DFT results

Se2S [P1], -3.6% biaxial strain parallel to (001), zero out-of-plane strain by DFT (LDA) → harmonic mean of the directional hole effective masses 0.956 m_0
Bi3Se4 [R-3m], P = 2 GPa by r2SCAN+D3(BJ) → mean density of states in a window of roughly ±0.2 eV centred on EF 0.383 states/eV per atom
MnP-type RuP, P = 4 GPa by DFT-r2SCAN → maximum first-shell bond length around phosphorus 2.723 Å, volume strain εV -1.869 %
CaAu5Si2 [Immm], +0.5% uniaxial deformation along [010] by DFT-PBEsol → mean density of states in a window of roughly ±0.2 eV centred on EF 0.320 states/eV per atom, total energy per atom referenced to zero strain 0.227 meV atom⁻¹, uniaxial tensile stress (negative in compression) 0.759 GPa
WMo2Si2C5 [R3m] by DFT-PBEsol → atomic volume 11.6 Å³/atom
InGa2TeSe2 [P3m1] by PET-OMAD-S+D3(BJ) (machine-learned potential) → lowest optical-branch frequency at the BZ center (negative for an imaginary mode) 19.18 cm-1
Ce2Ru2Al2C [C2/m], -1% uniaxial deformation along [100] by SevenNet-0 (machine-learned potential) → total energy per atom referenced to zero strain 0.435 meV atom⁻¹, uniaxial tensile stress (negative in compression) -0.726 GPa
Li2Lu2Pd2PbSi [R3m] by DFT-HSE06 → electron effective mass m* 0.31 m_0